Calculated properties

InScO₃ (P6₃/mmc, #194) by PBEsol -> bulk modulus 165 GPa
CmPt2 (Fd-3m) by N12 -> density of states within about 0.2 eV of the Fermi level 0.556 states/eV per atom, spin polarisation near the Fermi level -22.00 %, largest spin moment on one atom 6.622 μB
CaCoNiGe₂ (I-4m2, #119), biaxially strained by -1% in the (001) plane by LDA (remark: doubtful) -> volume 15.2 Å³ per atom
Co7Al (Fm-3m) by TM -> density of states within about 0.2 eV of the Fermi level 0.822 states/eV per atom, spin polarisation near the Fermi level -51.42 %, largest spin moment on one atom 1.629 μB